* Mg3IrGa3Ge2 (space group P-62m): MACE-MPA-0 (machine-learned potential) G$_{VRH}$ 23.03 GPa, polycrystalline Young's modulus (Hill) 62.18 GPa, elastic constant C$_{11}$ 91.98 GPa, elastic constant C$_{12}$ 52.61 GPa, elastic constant C$_{13}$ 59.41 GPa, elastic constant C$_{33}$ 94.98 GPa
* SnSi$_{4}$C (space group Imm2): PET-MAD-S 1.6 (machine-learned potential) G$_{VRH}$ 58.12 GPa, polycrystalline Young's modulus (Hill) 146.1 GPa, Poisson's ratio (Hill) 0.257, Vickers hardness (empirical model) 8.776 GPa, v$_{L}$ (polycrystal) 6.969 km/s, polycrystalline transverse sound velocity 3.984 km/s